Simulation summary

[r2SCAN+SOC] Ta3Ru4Cu in Pmmm, +3% uniaxial strain along [001]: calculated E_gap = 0.00 eV
[CAM-B3LYP] AuIn2SbTe2 in I-4m2, on the lattice of AgIn2SbTe2: calculated E_gap = 2.00 eV
[r2SCAN] InB4PSb2As2 in P1: calculated E_gap = 1.02 eV
[GLLB-SC] BaCaMgTe3 in Cmcm, +3% biaxial strain in the (100) plane, other dimensions held: calculated E_gap = 3.34 eV
[HSE06] HfCuIn in P63mc: calculated E_gap = 0.00 eV
[PBEsol] CaZnTe2 in P-31m: calculated E_gap = 0.00 eV
[LDA] Pb2ZnO2Br2 in C2/m, on the lattice of Pb2ZnO2I2: calculated E_gap = 2.23 eV
[HSE06] Mn2FeGe3 in Cmmm: calculated E_gap = 0.00 eV
[HSE06] ordered InAs0.8Sb0.2 in I-4m2: calculated E_gap = 0.21 eV
[HSE06] CsTaO3 in R-3: calculated E_gap = 5.71 eV
[r2SCAN] ordered HgS0.2Se0.8 in I4/mmm: calculated E_gap = 0.00 eV
[r2SCAN+D3(BJ)] monoclinic arsenic(III) selenide in P21/c, +2.25% biaxial strain in the (010) plane, other dimensions held: calculated E_gap = 1.61 eV; vs lab value: unstrained As2Se3 (P21/c): band gap = 1.85 eV
[r2SCANh] CdSnZn2Te4 in I-4, +1.5% uniaxial strain along [001], other dimensions held: calculated E_gap = 1.03 eV
[vdW-DF3-opt1] HfNbV2N4 in P3m1: calculated E_gap = 0.00 eV
[HISS] Ta5Cu in Cmmm: calculated E_gap = 0.00 eV
[GW (G0W0 from r2SCAN)] ordered AlP0.25As0.75 in R3m, at 4 GPa: calculated E_gap = 2.04 eV